{"compound": "Pd(111) (clean surface)", "system": "Cl atom (in Cl3Ti; bonded to Ti, and to Pd of the surface; one of 3 alike) of the adsorbed product of the step TiCl4 → TiCl3* + Cl*, adsorption density 0.95 nm⁻²", "method": "r2SCAN+rVV10", "remark": "the product may have lower forms", "d(Cl–Ti) [Å]": 2.29, "d(Cl–Pd_surf) [Å]": 2.65, "vertical position with respect to the top non-H surface atom prior to adsorption [Å]": 2.6}
{"compound": "bare cubic TaN(100), distorted", "system": "Cl atom (bonded to Ti, and to Ta of the surface; one of 4 alike) of intact adsorbed TiCl4, coverage 0.65 per nm²", "method": "r2SCAN+rVV10", "remark": "the thin slab distorts; the surface is metastable, as it has a lower form", "d(Cl–Ti) [Å]": 2.47, "d(Cl–Ta_surf) [Å]": 2.51, "vertical position with respect to the top non-H surface atom prior to adsorption [Å]": 1.8}